At the r²SCAN+rVV10 level, monoclinic P21/c HfO2 with 6.25% cation-site Mg doping and 3.12% of O sites vacant for charge compensation (on a (001) polar-phase template at +2% epitaxial strain, in its own energetically favored orientation, one Hf30Mg2O62 quasirandom configuration) shows a mass per unit volume of 9.691 g/cc and an ω_eff of the polar phonons of 345 1/cm.

At the LDA level, perovskite SrTiO3:Hf (1 Hf_Ti per 4 f.u.) ((110)-oriented film under 0% biaxial strain, space group P1, pseudocubic setting with a ≤ b) (remark: the same calculation in PBEsol on the r2SCAN+rVV10 structure missed its lab check; for one orientation of the dopants) shows an ε_∞ along a of 5.66, a bb component of the electronic dielectric tensor of 5.66 and a high-frequency dielectric constant along c of 5.62.

At the r²SCAN+rVV10 level, a free-standing (-111) film of 5 cation layers cut from monoclinic (P21/c) Hf0.5Zr0.5O2 (Hf and Zr in alternate planes, with 2 H2O taken up on each face per 44 Å² cell) (remark: not checked against measurements; sensitive to the arrangement of H) shows an average M–O_3c bond length at the lower-vacuum-level surface of 2.13 Å, an average net charge from Bader partitioning for oxygen bonded to 3 cations at the surface with the lower vacuum energy level of -1.32 e, an average M–O_4c bond length at the lower-vacuum-level surface of 2.18 Å, an average net charge from Bader partitioning for oxygen bonded to 4 cations at the surface with the lower vacuum energy level of -1.36 e, an average bond length of OH bonded to 1 cation on the surface with the lower vacuum level of 2.10 Å and an average partial charge (Bader) on OH attached to 1 cation on the face where the vacuum level is lower of -0.70 e.

At the PBEsol + Boltzmann transport with electron-phonon scattering level, B33 ZrAl (b > c > a) (remark: the same calculation in r2SCAN missed its lab check on Hall coefficients for a constant mean free path; so anisotropic that a polycrystal's value can lie far from the mean) shows an ordinary Hall coefficient R_0 at 295 K in a weak field parallel to a (negative for electron-like carriers) of 13.0 ×10⁻¹⁰ m³/C, a normal Hall coefficient at 295 K (low field along b, negative for n-type conduction) of 1.37 ×10⁻¹⁰ m³/C, an ordinary part of the weak-field Hall coefficient at 295 K for H//c (R_H < 0 if electron-like) of 1.30 ×10⁻¹⁰ m³/C, an orientationally averaged weak-field ordinary Hall coefficient at 295 K of 5.23 ×10⁻¹⁰ m³/C and a phonon-limited Hall mobility at 295 K from direction-averaged transport coefficients of 15 cm² V⁻¹ s⁻¹.

At the harmonic transition-state theory on r²SCAN+rVV10//rev-vdW-DF2 level, the reaction Al(CH3)2* → Al(CH3)* + CH3* on Al/Ni-terminated NiAl(110) precovered with 6.4 CH per nm² (surface cell area 0.94 nm²) (remark: the same calculation in rev-vdW-DF2 missed its lab check on clean surfaces' barriers; the layer has a lower arrangement that the search missed) shows a base-10 logarithm of the forward reaction rate constant in s⁻¹ at 200 °C of 6.3, a base-10 logarithm of the forward reaction rate constant in s⁻¹ at 300 °C of 7.3 and a base-10 logarithm of the forward reaction rate constant in s⁻¹ at 400 °C of 8.1.

According to scalar-relativistic r²SCAN, an isolated pair of neutral Ca and Mn atoms (lowest electronic state found, relative to the separate atoms) (remark: not checked against measurements) has an E_int at R = 1.8 Å of 1.924 eV, an E_int at R = 2 Å of 1.016 eV, an E_int at R = 2.2 Å of 0.575 eV, an E_int at R = 2.4 Å of 0.261 eV, an E_int at R = 2.6 Å of -0.108 eV and an E_int at R = 2.8 Å of -0.263 eV.

According to PBE0-D3(BJ)//ωB97X-D3(BJ), the gas-phase ion-pair dissociation e⁻ + VOCl2 → VCl2⁺ + O⁻ + e⁻ (remark: not checked against measurements) has a 0 K thermochemical threshold energy of 13.18 eV.

According to DD-PBE0 on HSE06 geometries, a F_{i}-F_{i} pair in alpha-quartz silica (P3221) (charge -1, spin 1/2, about C1 symmetry, nucleus: Si with 2 F at 1.66 to 1.70 Å and 4 O at 1.68 to 1.85 Å, 1.85 Å from the atom with the most spin) (remark: this charge is never the stable one; HSE06, which gave the structure, may spread the hole too far; the isotropic part lacks core polarization) has an A_iso(²⁹Si) of 20.3 MHz and a b(²⁹Si) (A∥ = a + 2b) of 0.18 MHz.

At the ωB97M-V//ωB97X-D3(BJ) level, the gas-phase dissociation Sn(CF3)⁺ → Sn⁺ + CF3 (remark: not checked against measurements) shows a dissociation energy D_0 of 1.71 eV.

At the transition-state theory on RPBE with r²SCAN+rVV10's prefactor level, an isolated silver adatom on a two-layer pseudomorphic silver film on the (110) surface of tungsten (remark: not checked against measurements; a lower route may have been missed; probably depends on the cell's size; the added element's arrangement is assumed; only a scale, as the barrier is under 3 kT) shows a hop frequency per pathway in the easiest direction at 250 °C of 1.3e+11 s⁻¹ and a hop frequency per pathway in the easiest direction at 400 °C of 2.4e+11 s⁻¹.

According to r2SCAN, Fe_Ga at the (11-20) prismatic stacking fault in gallium nitride (P63mc) (R = 1/2[1-101], q = 0) has a local magnetic moment on Fe in the site adjacent to the fault plane of 3.89 μB and a μ(Fe) far from the fault of 3.91 μB.

At the r2SCAN level, an O atom (bonded to 1 Ga and 2 Zn; to 2 Ga and 2 Zn without the defect; 3.05 Å from the defect) at an O vacancy holding one H (charge -1; as H on metal; the missing O was bonded to 2 In and 2 Zn; nearest metals Zn at 1.5 Å, Zn at 2.1 Å, In at 2.5 Å, In at 2.5 Å and In at 2.9 Å) in amorphous In-Ga-Zn oxide (In:Ga:Zn = 2:1:1) (remark: not checked against measurements; a learned potential made the glass; it may ionize in a larger cell; metals trap two of the electrons, and in HSE06 such forms are almost never as stable as charge +1; includes a lasting rearrangement of the glass; without the cell's charged background, about 0.2 eV higher per unit of positive charge; with the core hole its sign may differ) shows a ΔE_B(O 1s, initial state) with respect to the pristine-film O average of 0.13 eV and an O 1s binding energy shift in the initial-state approximation, relative to the same atom without the defect of -0.32 eV.